strontium lanthanum neptunium nitride Sr2La3NpN6 [C2/m]
functional: r2SCAN
modulus of the Np atomic spin moment with SO coupling: 1.78 Bohr magnetons

rubidium sodium protactinium selenide Rb4NaPa3Se8 [R-3m]
functional: r²SCAN+rVV10
modulus of the Pa atomic spin moment with SO coupling: 1.04 Bohr magnetons

silver gold fluoride AgAuF7 [Pnma]
functional: r2SCAN
modulus of the Ag atomic spin moment with SO coupling: 0.43 Bohr magnetons

KSn2VCl8 [P-1]
functional: r²SCAN+U+rVV10
modulus of the V atomic spin moment with SO coupling: 1.74 Bohr magnetons
net spin moment with SOC: 2.00 μB per formula unit

RbPtP2O8 [P-3]
functional: r2SCAN
modulus of the Pt atomic spin moment with SO coupling: 0.15 Bohr magnetons
net spin moment with SOC: 0.64 μB per formula unit

CoPt2Zn [P4/mmm]
functional: r2SCAN
modulus of the Co atomic spin moment with SO coupling: 2.22 Bohr magnetons
modulus of the Pt atomic spin moment with SO coupling: 0.20 Bohr magnetons
net spin moment with SOC: 2.48 μB per formula unit

intermetallic Fe2RhSn [F-43m]
functional: r2SCAN
modulus of the Rh atomic spin moment with SO coupling: 0.40 Bohr magnetons
net spin moment with SOC: 5.68 μB per formula unit

calcium plutonium iodide CaPuI6 [R-3]
functional: r²SCAN+rVV10
modulus of the Pu atomic spin moment with SO coupling: 4.14 Bohr magnetons
net spin moment with SOC: 3.94 μB per formula unit

titanium manganese iron antimonide TiMnFeSb [F-43m]
functional: r2SCAN
modulus of the Ti atomic spin moment with SO coupling: 1.09 Bohr magnetons
modulus of the Mn atomic spin moment with SO coupling: 3.29 Bohr magnetons
modulus of the Fe atomic spin moment with SO coupling: 2.54 Bohr magnetons
net spin moment with SOC: 4.31 μB per formula unit

strontium palladium plutonium oxide SrPdPuO6 [P-31c]
functional: r2SCAN
modulus of the Pu atomic spin moment with SO coupling: 1.86 Bohr magnetons

barium manganese americium oxide BaMn2Am2O7 [I4/mmm]
functional: r²SCAN+U
modulus of the Mn atomic spin moment with SO coupling: 3.43 Bohr magnetons
modulus of the Am atomic spin moment with SO coupling: 5.22 Bohr magnetons

yttrium gallium neptunium oxide YGaNpO6 [P-31c]
functional: r2SCAN
modulus of the Np atomic spin moment with SO coupling: 0.95 Bohr magnetons
net spin moment with SOC: 0.95 μB per formula unit

intermetallic YbHfIr2 [P4/mmm]
functional: r2SCAN
modulus of the Yb atomic spin moment with SO coupling: 0.29 Bohr magnetons
net spin moment with SOC: 0.30 μB per formula unit

nickel rhodium telluride NiRh2Te4 [C2/m]
functional: r2SCAN
modulus of the Ni atomic spin moment with SO coupling: 0.53 Bohr magnetons

Heusler PbMnRh2
functional: r2SCAN
modulus of the Rh atomic spin moment with SO coupling: 0.47 Bohr magnetons
modulus of the Mn atomic spin moment with SO coupling: 4.08 Bohr magnetons
net spin moment with SOC: 5.02 μB per formula unit

lithium neptunium chloride LiNpCl6 [R-3]
functional: r²SCAN+rVV10
modulus of the Np atomic spin moment with SO coupling: 1.93 Bohr magnetons
net spin moment with SOC: 1.84 μB per formula unit

TlCuPuBr6 [C2/c]
functional: r²SCAN+U+rVV10
modulus of the Pu atomic spin moment with SO coupling: 3.94 Bohr magnetons

calcium lutetium rhenium oxide Ca2LuReO6 [P2_1/c]
functional: r2SCAN
modulus of the Re atomic spin moment with SO coupling: 0.87 Bohr magnetons

lithium palladium plutonium oxide Li4PdPuO6 [C2]
functional: r²SCAN+U
modulus of the Pu atomic spin moment with SO coupling: 3.33 Bohr magnetons

radium nickel tantalum oxide Ra2NiTaO6 [Fm-3m]
functional: r²SCAN+U
modulus of the Ni atomic spin moment with SO coupling: 1.56 Bohr magnetons
net spin moment with SOC: 1.04 μB per formula unit

cobalt chromium telluride CoCr4Te8 [P-3m1]
functional: r2SCAN
modulus of the Co atomic spin moment with SO coupling: 0.71 Bohr magnetons
modulus of the Cr atomic spin moment with SO coupling: 3.14 Bohr magnetons
modulus of the Te atomic spin moment with SO coupling: 0.19 Bohr magnetons
net spin moment with SOC: 11.76 μB per formula unit

Co3Pt2 [Fdd2]
functional: r2SCAN
modulus of the Co atomic spin moment with SO coupling: 2.14 Bohr magnetons
modulus of the Pt atomic spin moment with SO coupling: 0.41 Bohr magnetons
net spin moment with SOC: 6.85 μB per formula unit

intermetallic ScFeRhIr [F-43m]
functional: r2SCAN
modulus of the Fe atomic spin moment with SO coupling: 3.53 Bohr magnetons
modulus of the Rh atomic spin moment with SO coupling: 0.70 Bohr magnetons
modulus of the Ir atomic spin moment with SO coupling: 0.61 Bohr magnetons
net spin moment with SOC: 4.68 μB per formula unit

CoFe2PaO6 [Pc]
functional: r²SCAN+U
modulus of the Co atomic spin moment with SO coupling: 2.57 Bohr magnetons
net spin moment with SOC: 2.00 μB per formula unit